## HfRhIn5 [P4/mmm]
MACE-MPA-0 (machine-learned potential) results
remark: without LO-TO splitting
highest-frequency Γ mode without LO–TO splitting: 187 1/cm

## B2 PtTi
RPA@r2SCAN results
energy difference ΔE with respect to the Pmma phase: 167.3 meV atom⁻¹

## GeMgO2 [I4mm]
HSE06+D3(BJ) results
theoretical band gap: 2.6 eV

## La2Lu2SiGeO [I4mm]
SevenNet-l3i5 (machine-learned potential) results
mean atomic volume: 23 Å³ per atom

## double perovskite strontium aluminum tantalate [Fm-3m], -2% uniaxial deformation along [110]
r²SCAN results
mean atomic volume: 12 Å³ per atom

## AsY5 [R-3m]
r²SCAN results
formation energy: -0.5 eV atom⁻¹

## CuPdSrZn [R3m]
PET-OMat-S (machine-learned potential) results
compression modulus: 47 GPa

## Zr2FeAl3 [P63/mmc]
MACE-MPA-0 (machine-learned potential) results
remark: not the ground state
compression modulus: 124 GPa

## BiC2Sb3Y8 [Amm2]
GGA-PBEsol results
mean atomic volume: 25 Å³ per atom

## tellurium dioxide [Ima2]
LAK results
theoretical band gap: 3.3 eV
measured: TeO2 (α, P41212): optical gap = 3.75 eV

## SeOH2 [Pca21]
rev-vdW-DF2 results
mean atomic volume: 12 Å³ per atom

## NbVRu3Si2 [R3m], +3% biaxial strain in the (0001) plane
r²SCAN results
remark: doubtful
strain energy Es: 33.21 meV atom⁻¹